Computed values

## HfSnPtSe6 (space group R3), -2.4% biaxial strain in the (0001) plane
HSE06+D3(BJ) results
remark: without LO-TO splitting
top zone-centre optical mode: 252 cm^-1